Calculated properties

| Compound | Symmetry | Case | Theory | Result |
|---|---|---|---|---|
| ScPtAg | P4/nmm | (100) surface, 8.7 Å film | LDA | workfunction 4.09 eV |
| Sr2CuO2Br | R-3m | (11-20) surface, 6.0 Å film | HSE | ionization energy 4.24 eV |
| TiMoSi | Pnma | (001) facet, 16.1 Å thick film | HSE | calculated bandgap 0.00 eV |
| In4Ga3PAs6 | P1 | neutral arsenic on the gallium site (site 3 of 3), 28-atom supercell | mTASK | calculated max. energy gap near E_F 0.434 eV; calculated HOMO-LUMO gap 0.434 eV |